DFT results

Q: What does r²SCAN give for migration of Ag atoms along the symmetric Σ7 [-111] tilt grain boundary on the (321) plane in fcc Rh (remark: this method missed its lab check)?
A: The migration barrier of the pair of substitutional Ag and a vacancy on Rh sites (along [-111]) is 1.27 eV and the migration barrier of the pair of substitutional Ag and a vacancy on Rh sites (along [1-45]) is 1.56 eV.